Q: What does PBEsol give for W2MoSi6 (space group C222) (+1.5% biaxial strain in the (100) plane)?
A: The lattice constant a is 4.543 Å, the lattice constant b is 8.052 Å, the lattice constant c is 6.692 Å, the density is 8.576 g/cm³, the mean distance to the nearest neighbour is 2.583 Å and the shortest distance from Mo to its first shell of neighbours is 2.590 Å.

Task: estimate the r2SCAN result for LiNiP2O7 (space group C2, monoclinic).
Answer: lattice constant a 6.567 Å, lattice constant b 7.896 Å, lattice constant c 4.441 Å, density 3.604 g/cm³, mean distance to the nearest neighbour 1.599 Å and β of the conventional cell 106.5 °

Q: What does PBE give for intermetallic CaTiCo10 (space group P6/mmm, hexagonal) (biaxial ε∥ = -1.5%, (0001) plane) (remark: doubtful)?
A: The lattice constant a is 4.702 Å, the lattice constant c is 8.040 Å, the density is 7.306 g/cm³, the mean distance to the nearest neighbour is 2.436 Å, the shortest distance from Ca to its first shell of neighbours is 2.715 Å and the longest distance from Ca to its first shell of neighbours is 2.715 Å.

Q: What does PBE give for hafnium nitride (Hf2N) (space group P42/mnm, tetragonal) (+1% strain applied along the [001] axis)?
A: The lattice constant a is 5.332 Å, the lattice constant c is 3.287 Å, the density is 13.19 g/cm³, the mean distance to the nearest neighbour is 2.227 Å, the shortest distance from N to its first shell of neighbours is 2.227 Å and the longest distance from N to its first shell of neighbours is 2.255 Å.